Simulation summary

Task: estimate the PET-MAD-S 1.6 (machine-learned potential) result for S2 Se2 Te1 Zn5 [R3m, no. 160].
Answer: lowest Γ-point phonon frequency excluding acoustic modes (imaginary reported as negative) 38.58 cm-1

Task: estimate the HSE06+D3(BJ) result for 3R-Lu2CCl2 (at 1.5 GPa).
Answer: lowest Γ-point phonon frequency excluding acoustic modes (imaginary reported as negative) 97.19 cm-1